{"compound": "Cl6 Cs1 Hg1 Tl1(112̄0)", "space_group": "P312", "system": "3.4 Å film", "method": "hybrid DFT (HSE06)", "calculated lowest direct bandgap [eV]": 4.474}
{"compound": "Fr2 Se1(110)", "space_group": "Fm3̄m", "system": "11.9 Å film", "method": "HSEsol", "calculated lowest direct bandgap [eV]": 1.927}
{"compound": "CsHO", "space_group": "Pnma", "system": "(100) surface, 8.8 Å film", "method": "hybrid DFT (HSE06)", "calculated lowest direct bandgap [eV]": 3.986}
{"compound": "Al1 Na1 Po2(101)", "space_group": "I4/mcm", "system": "5.3 Å film", "method": "DFT (PBEsol)", "calculated lowest direct bandgap [eV]": 1.759}
{"compound": "Ti2Sn3S4Se6", "space_group": "Cm", "method": "HSE06+D3(BJ)", "calculated lowest direct bandgap [eV]": 1.233}
{"compound": "diamond cubic Si", "space_group": "Fd-3m", "system": "(311) surface, 16.4 Å film, hydrogen-capped", "method": "hybrid DFT (HSE06)", "calculated lowest direct bandgap [eV]": 1.782, "E_surf with the bulk solid and H₂ molecules as reference states [J m-2]": 0.356, "lab value": "bulk Si (Fd-3m): smallest direct gap = 3.4 eV (300 K)"}
{"compound": "Al2 Ba1 Te4(100)", "space_group": "P4/nbm", "system": "16.9 Å film", "method": "hybrid DFT (HSE06)", "calculated lowest direct bandgap [eV]": 2.585}
{"compound": "Al1 In4 P2 Sb3", "space_group": "Imm2", "method": "HISS+SOC", "calculated lowest direct bandgap [eV]": 0.797}
{"compound": "Bi1 K3 O4", "space_group": "P1̄", "method": "DFT (PBEsol)", "calculated lowest direct bandgap [eV]": 1.419}
{"compound": "Ca1 Se4 Y2(110)", "space_group": "Imma", "system": "14.5 Å film", "method": "HSEsol+SOC", "calculated lowest direct bandgap [eV]": 2.213}
{"compound": "As1 Mn2 V1", "space_group": "Fm3̄m", "method": "hybrid DFT (HSE06)", "remark": "doubtful", "calculated lowest direct bandgap [eV]": 0.633}
{"compound": "H6 Ir1 Li1 Rb2(112̄0)", "space_group": "P3̄m1", "system": "8.9 Å film", "method": "TASK", "calculated lowest direct bandgap [eV]": 3.615}
{"compound": "B2 Ba2 Ca1 S6", "space_group": "C2/m", "method": "hybrid DFT (HSE06)", "calculated lowest direct bandgap [eV]": 3.185}
{"compound": "strontium selenite(100)", "space_group": "P2₁/m", "system": "8.4 Å film", "method": "DFT (PBEsol)", "calculated lowest direct bandgap [eV]": 3.852}
{"compound": "rubidium tin trichloride(010)", "space_group": "Amm2", "system": "19.0 Å film", "method": "HISS", "remark": "doubtful: the cells may differ in a second way, such as a distortion that only some of them made, so their differences needn't come from the stated change", "calculated lowest direct bandgap [eV]": 2.780}
{"compound": "Ga1 In1 S2(010)", "space_group": "P2₁/m", "system": "5.5 Å film", "method": "HISS", "calculated lowest direct bandgap [eV]": 2.491}